Simulation summary

harmonic transition-state theory on optB88-vdW//rev-vdW-DF2 run on surface reaction RuO4_ads → RuO3_ads + O_ads on Ru(10-15) with 8.9 × 10¹⁴ cm⁻² of preadsorbed O, surface cell area 1.35 nm² (remark: the same calculation in rev-vdW-DF2 missed its lab check on clean surfaces' barriers; the layer rearranges into a higher form than its reference, and a lower one may exist; the barrier may be too high, as the path starts above the reactants' lowest state; the search may have missed a lower arrangement of the layer; the saddle is mainly another motion than the bond's breaking; may be too fast, as any rise to the separated fragments isn't counted) finished: log10 of the forward rate constant in s⁻¹ at 200 °C = 5.9, log10 of the forward rate constant in s⁻¹ at 300 °C = 7.2, log10 of the forward rate constant in s⁻¹ at 400 °C = 8.1
harmonic transition-state theory on r2SCAN+rVV10//rev-vdW-DF2 run on step in which adsorbed MoOCl3 and adsorbed Zn react to give adsorbed MoOCl2 and adsorbed ZnCl on Mo(110) (remark: the same calculation in rev-vdW-DF2 missed its lab check on barriers; only an estimate, as no saddle converged) finished: log10 of the forward rate constant in s⁻¹ at 200 °C, per site at unit coverages = 5.1, log10 of the forward rate constant in s⁻¹ at 300 °C, per site at unit coverages = 6.5, log10 of the forward rate constant in s⁻¹ at 400 °C, per site at unit coverages = 7.4, log10 of the reverse rate coefficient in s⁻¹ per surface site at 300 °C, for unit coverages of the reacting species = 8.9